Simulation summary

Compound	Symmetry	System	Theory	Remark	Substitution energy [eV]
Pt2CuAl	P4/mmm	Ga-on-Al substitution, 1-in-8 replacement	PET-OMAD-S (machine-learned potential)	-	0.9
Zn2GaAl3O8	R-3m	F-on-O substitution (next to 2 Al, 1 Ga and 1 Zn), 1-in-16 replacement	PBEsol	-	2.0
Mg4TeSe3	R3m	As-on-Se substitution (site 1 of 3), 1 in every 12, with -3% equibiaxial strain parallel to (0001) in the ordered crystal's frame	PBE	-	2.6
bcc indium	-	substitutional Ag, 1-in-32 replacement	PET-MAD-S 1.6 (machine-learned potential)	-	0.2
Cd2SSe	P1	As-on-S substitution (site 1 of 3), 1-in-6 replacement	SevenNet-l3i5 (machine-learned potential)	-	1.6
In2GaAl3N6	P3m1	C-on-N substitution (site 4 of 6), 1-in-18 replacement	MACE-MPA-0 (machine-learned potential)	-	3.6
LaB6	Pm-3m	Ca substituting for La, 1 in 4	PBEsol	doubtful	1.2
Bi3Se4	R-3m	As-on-Bi substitution (site 1 of 2), 1-in-12 replacement	r²SCAN+rVV10	doubtful: it includes the strain energy of another functional's geometry	1.0